[LAK on r²SCAN geometries] a-InGaZnO4 (cooling rate 3 K/ps), Zn atom (bonded to 4 O; 3.15 Å from the defect) at interstitial H (charge -1; as a hydroxyl; nearest metals Ga at 2.4 Å, Zn at 2.5 Å, Zn at 2.6 Å, In at 2.7 Å and In at 2.8 Å) (remark: such values missed their lab check; a learned potential made the glass; metals trap two of the electrons, and in HSE06 such forms are almost never as stable as charge +1; includes a lasting rearrangement of the glass): quadrupole coupling C_Q of ⁶⁷Zn = -21.5 MHz